Calculated properties

Task: estimate the r²SCAN result for Na3 O4 V1 (space group Pmn2_1, #31).
Answer: rigidity modulus 17 GPa and E 47 GPa